Computed values

Sc2WAl3 [R-3m] was studied in DFT (PBEsol), where its fully quasi-harmonic average linear thermal expansivity at 300 K using the PBEsol functional equals 9.4 ×10⁻⁶ K⁻¹ and its fraction of the positive expansion contribution compensated by NTE modes (mode Grüneisen parameter γ$_i$ < 0) at 300 K, calculated with PBEsol equals 0.00 %.